When a BaRhIrSn2(100) slab (space group P4/nmm, no. 129) (6.9 Å film) is calculated with vdW-DF-cx (remark: doubtful: it includes the strain energy of another functional's geometry), the surface formation energy is 1.20 J m⁻². When a monoclinic lead selenate(001) slab (3.5 Å film) is calculated with r²SCAN+rVV10, the surface formation energy is 0.42 J m⁻². We ran r²SCAN on CuZnAs (space group P63mc, no. 186) and found that its a-axis length is 4.145 Å, its length of lattice vector c is 7.151 Å, its crystal density is 6.364 g/cm³, its ⟨dNN⟩ is 2.417 Å and its shortest nearest-neighbor distance is 2.411 Å. When the As_Hg defect in tiemannite (mercury selenide) (1 in 16) is calculated with HSE06, the computed largest spacing between adjacent energy levels near the Fermi level is 0.591 eV and the computed E_LUMO − E_HOMO is 0.000 eV. Experimentally, undoped HgSe (F-43m) has a band gap of 0.0 eV (zero-gap material). When the Sn_Hf defect in o-hafnium oxide (space group Pca21, no. 29) (1 in 8) is calculated with r²SCAN+rVV10, the energy of substitution is 6.15 eV. When Te substituting for Br in HfCl2Br2 (space group P2/c) (1 in 12) is calculated with rVV10, the energy of substitution is 2.86 eV. We ran PET-OMat-S (machine-learned potential) on the V_N^0 defect in Zr3N (space group R-3c, no. 167) (32-atom cell, N-rich) and found that its formation energy E_f is 4.06 eV. When a neutral H interstitial in MgZr2Pt2 (space group P4/mbm) (30-atom cell) is calculated with r²SCAN+SOC, the mean density of states in a window of roughly ±0.4 eV centred on EF is 0.569 states/eV per atom.